Calculated properties

| formula | symmetry | system | theory | calculated electronic band gap [eV] |
|---|---|---|---|---|
| ordered Cs<sub>0.5</sub>Li<sub>0.5</sub>Au | P4/mmm, #123 | at 2 GPa | PW91 | 0.00 |